Calculated properties

| Formula | Symmetry | Case | Method | Remark | Highest phonon wavenumber at q = 0 (without LO–TO splitting) [cm-1] |
|---|---|---|---|---|---|
| AuLaO | P4/nmm | - | SevenNet-0 (machine-learned potential) | without LO-TO splitting | 398 |
| Al4NP2As | P-4m2 | - | PET-OMat-S (machine-learned potential) | without LO-TO splitting | 498 |
| PtRhTa | P63/mmc | on the lattice of TaRhCo | PBEsol | without LO-TO splitting | 281 |
| Al5P3Sb2 | R3m | - | r2SCAN+D3(BJ) | without LO-TO splitting | 457 |
| Al2Co3Ge2 | Immm | +0.5% biaxial strain in the (100) plane | PBEsol | without LO-TO splitting | 381 |
| Zn5CdMgSe7 | R3m | - | MACE-MPA-0 (machine-learned potential) | without LO-TO splitting | 306 |
| RbK3Ge2As4 | Cm | -2% uniaxial strain along [100] | r2SCAN | without LO-TO splitting | 272 |
| BaMgLi2V2O8 | P-3 | - | r2SCAN | without LO-TO splitting | 882 |